Computed values

Compound	Symmetry	Theory	BSE absorption cross-section at the first N K-edge peak [Mb]
HF4N	P2_1	the Bethe-Salpeter equation for an X-ray absorption spectrum (on r2SCAN's bands)	24.941
CNOF5	P1	the Bethe-Salpeter equation for an X-ray absorption spectrum (on r2SCAN's bands)	8.192